Calculations on Cr incorporated on the In sublattice (Cr(In)) in ordered In0.25Al0.75As (space group P-43m) (chemically ordered alloy) with DD-RSH-CAM (remark: less sure for a partly filled d or f shell; a charge may not be stable; this method missed its lab check) yield a transition level above valence band (+1/0) of 0.06 eV and a transition level below conduction band (+1/0) of 2.20 eV.
Calculations on N on O's site in rutile SnO2 (space group P42/mnm) (net spin 0 μB at charge +5 and 1 μB at charge +4) with DFT-HSE06 (remark: it has rearranged away from the named sites; the same atoms are lower as another defect; an unsure charge correction) yield a transition level above valence band (+5/+4) of 0.33 eV and a transition level below conduction band (+5/+4) of 2.53 eV.
Calculations on Pd in an interstitial position (Pd(i)) in rhombohedral barium titanate with r²SCAN with HSE06 band edges (remark: a lower state may be missing; less sure for a partly filled d or f shell; a charge may not be stable; the host's gap is unsure) yield a transition level above valence band (+4/+3) of 0.51 eV, a transition level below conduction band (+4/+3) of 3.45 eV, a transition level above valence band (+3/+2) of 0.59 eV, a transition level below conduction band (+3/+2) of 3.37 eV, a transition level above valence band (+2/+1) of 3.02 eV and a transition level below conduction band (+2/+1) of 0.94 eV.
With DFT-HSE06, we obtain for Si incorporated on the Se sublattice (Si(Se)) in alpha-germanium selenide (remark: a charge may not be stable) a transition level above valence band (+2/0) of 0.30 eV and a transition level below conduction band (+2/0) of 1.07 eV.
Calculations on H in an interstitial position neighboring Y incorporated on the Hf sublattice (H(i)–Y(Hf)) in monoclinic hafnium oxide (total magnetic moment 1 μB for q = -1 and 0 μB for q = -2, metastable configuration at q = -2) with HISS (remark: one charge is never the lowest (negative U); the pair isn't bound at some charges; this method missed its lab check) yield a transition level above valence band (-1/-2) of 6.55 eV and a transition level below conduction band (-1/-2) of 0.03 eV.
With DFT-r2SCAN, we obtain for Rh on Ga's site in β-Ga2O3 (space group C2/m) (on the Ga site with 6 O neighbours at a mean 2.00 Å, net spin 1 μB at charge +1 and 0 μB at charge 0) (remark: this method missed its lab check) a transition level above valence band (+1/0) of 0.98 eV and a transition level below conduction band (+1/0) of 2.04 eV.
Calculations on Fe incorporated on the Ge sublattice (Fe(Ge)) in argutite (germanium dioxide) (total magnetic moment 4 μB for q = 0 and 5 μB for q = -1, metastable configuration at q = 0) with DFT-r2SCAN (remark: a lower electronic state was found; this method missed its lab check) yield a transition level above valence band (0/-1) of 0.83 eV and a transition level below conduction band (0/-1) of 1.67 eV.
Calculations on interstitial oxygen in amorphous indium gallium zinc oxide (In:Ga:Zn = 3:1:2) (site hosting a peroxo group at defect charge 0, one O having Zn and In neighbors at 1.93 and 2.44 Å respectively, its partner three In at 2.27, 2.31 and 2.32 Å) with DFT-HSE06 (remark: a learned potential made the glass; not checked against measurements, and a related check on crystals missed; one site in one model; includes a lasting rearrangement of the glass) yield a transition level above valence band (0/-2) of 1.22 eV.
Calculations on an O vacancy neighboring Si incorporated on the Al sublattice (V(O)–Si(Al)) in rhombohedral lanthanum aluminate (most stable configuration of each charge state) with DD-r²SCAN (remark: the pair may not be bound; not checked against measurements) yield a transition level above valence band (+2/+1) of 4.26 eV.
With DFT-r2SCAN, we obtain for Cu on Al's site in alpha-Al2O3 (space group R-3c) (net spin 1 μB at charge +1 and 2 μB at charge 0) (remark: this method missed its lab check) a transition level above valence band (+1/0) of 0.18 eV and a transition level below conduction band (+1/0) of 6.98 eV.
Calculations on Er incorporated on the W sublattice (Er(W)) in WO3 (tungsten trioxide) (space group P2_1/c) with DD-RSH-CAM (remark: 4f levels left out) yield a transition level above valence band (+1/0) of 1.44 eV and a transition level below conduction band (+1/0) of 2.42 eV.
Calculations on Cd incorporated on the Ge sublattice (Cd(Ge)) in ordered GeSe0.25S0.75 (space group P-1) (ordered alloy, Wyckoff position 2i, coordinated by 3 S at an average distance of 2.44 Å) with DFT-HSE06 yield a transition level above valence band (0/-2) of 1.29 eV and a transition level below conduction band (0/-2) of 0.35 eV.
Calculations on Ag incorporated on the Si sublattice (Ag(Si)) in ZrSiO4 (zirconium silicate) (space group I4_1/amd) with DFT-HSE06 (remark: less sure for a partly filled d or f shell; the host's gap may be too narrow) yield a transition level above valence band (-2/-3) of 4.00 eV and a transition level below conduction band (-2/-3) of 2.46 eV.
With DFT-HSE06, we obtain for the N-for-O substitution in amorphous Ga-Zn oxide with 1 Ga to every 2 Zn (3-site average, each replaced O having 4 Zn neighbours) (remark: a learned potential made the glass; not checked against measurements, and a related check on crystals missed) a transition level above valence band (+1/-1) of 1.57 eV.
Calculations on Ca incorporated on the Bi sublattice (Ca(Bi)) in BiSbTe3 (space group P2/m) (chemically ordered alloy) with r²SCAN+rVV10 with HSE06 band edges + a hydrogenic model with r²SCAN's band mass (remark: an unsure finite-size correction; spin-orbit coupling matters here, and is left out; this method missed its lab check) yield a transition level above valence band (0/-1) of 0.00 eV and a transition level below conduction band (0/-1) of 0.60 eV.
With DD-RSH-CAM, we obtain for Co in an interstitial position (Co(i)) in alpha-arsenic triselenide (remark: a lower state may be missing; less sure for a partly filled d or f shell; a charge may not be stable; this method missed its lab check) a transition level above valence band (+2/+1) of 1.51 eV, a transition level below conduction band (+2/+1) of 0.64 eV, a transition level above valence band (+1/0) of 1.56 eV and a transition level below conduction band (+1/0) of 0.59 eV.